Q: What does DFT (PBEsol) give for monoclinic TiMoH (Cm, #8) (-3% strain applied along the [001] axis)?
A: The volume per atom is 11.1 Å³ per atom.